First-principles data

* Ca<sub>11</sub>B<sub>16</sub> (calcium boride) (P4/mmm, No. 123), ISPIN = 1: r²SCAN density 1.99 g/cm³, cohesive energy 4.75 eV/atom, states at Fermi level 0.418 per eV per atom
* CoPd4Sb2 (P63cm): r2SCAN+rVV10 (remark: the magnetic order is undecided) magnetic moment 0.00 μB per atom
* La6 O10 (C2/m, No. 12): r²SCAN density 5.91 g/cm³, energy above competing phases 70 meV/atom, cohesive energy 6.66 eV/atom
* MgMnTa2Se6 (R3): r2SCAN+rVV10 largest atomic moment 4.24 μB, magnetisation 0.00 T, lead of parallel spins over the best other order -20 meV per magnetic atom
* Ni2 Sb2 Se5 (C2/m, No. 12): r2SCAN+rVV10 magnetic moment 0.00 μB per atom
* Ba<sub>2</sub>CuTe<sub>3</sub> (barium copper telluride) (P1, No. 1): r²SCAN formation energy -1.39 eV per atom
* PtAu<sub>2</sub>CrO<sub>6</sub> (platinum gold chromium oxide) (Pc, No. 7): r2SCAN+U (remark: the magnetic order is undecided) largest atomic moment 2.14 μB, magnetisation 0.20 T, size of the spin polarisation at Fermi level 74 %, lead of parallel spins over the best other order 0.0 meV per magnetic atom
* MgFeCu<sub>2</sub> intermetallic (P1, No. 1): r²SCAN volume 13.5 Å³ per atom